Formula, Space group, Case, Functional, Remark, Electron affinity [eV], experiment
CsScGeBr6, P312, "(11-20) surface, 7.0 Å film", hybrid DFT (HSE06), -, 3.05, -
alpha-cristobalite SiO2, -, "(001)-oriented surface, 8.8 Å slab", hybrid DFT (HSE06), -, 3.84, SiO2 (phase not stated): electron affinity = 0.9 eV
BaZnOS, Pca2_1, "(100)-oriented surface, 9.4 Å slab", DFT (PBEsol), -, 2.36, -
ScTlGeBr6, P312, "(11-20)-oriented surface, 14.0 Å slab", DFT (r2SCAN), -, 3.67, -
YBiV2O8, I-4m2, "(100) surface, 10.8 Å film", LDA+U, -, 4.60, -
InSbGeTe4, R3m, "sheet, 2 layers", hybrid DFT (HSE06), doubtful, 5.24, -
ordered AgTe0.5S0.5, Cmc2_1, "(100)-oriented surface, 11.1 Å slab", DFT-LDA, -, 4.65, -
Pb2SSe, P4/nmm, "(110) surface, 12.3 Å film", r2SCAN+SOC, -, 3.50, -
GeSiO4, P-421m, "(001) surface, 16.7 Å film", DFT (PBEsol), -, 5.31, -
InAl2P2Sb, I-4m2, "(100)-oriented surface, 4.1 Å slab", DFT (PBEsol), -, 3.62, -
manganese selenide (MnSe), P6_3mc, "(10-10)-oriented surface, 14.3 Å slab", hybrid DFT (HSE06), not the ground state, 3.53, -
KSnH, P21/m, "(010) surface, 13.7 Å film", DFT (r2SCAN), -, 2.48, -
thortveitite-type Mn2As2O7, -, "(110)-oriented surface, 5.2 Å slab", DFT (r2SCAN), not the ground state, 4.27, -
ordered CdS0.8Se0.2, R-3m, "(11-20)-oriented surface, 3.8 Å slab", vdW-DF, -, 4.23, -
BaMgAsF, P4/nmm, "(100)-oriented surface, 10.9 Å slab", hybrid DFT (HSE06), -, 2.19, -
potassium scandium titanium oxide (KScTi2O6), C2/c, "(001)-oriented surface, 5.9 Å slab", WC, -, 1.94, -